First-principles data

formula; symmetry; system; theory; result
ordered In0.125Ga0.375Al0.5N; P3m1; -; HSE06; "calculated largest energy gap near the Fermi level 2.549 eV; calculated HOMO-LUMO gap 2.549 eV"
Ba2TiSnO6; Pmm2; sulfur at the oxygen position (site 1 of 5), substitution level 1/24; HSE06; "calculated largest energy gap near the Fermi level 2.894 eV; calculated HOMO-LUMO gap 2.894 eV"
MoPt; P4/mmm; (1 0 1) surface, film 9.0 angstroms in thickness; r2SCAN; electron work function 5.02 eV
ordered HfS0.5Se1.25Te0.25; P3m1; neutral selenium on the sulfur site (site 2 of 2), 48 atoms per supercell; rev-vdW-DF2; DOS within ~0.4 eV of EF 0.155 states/eV per atom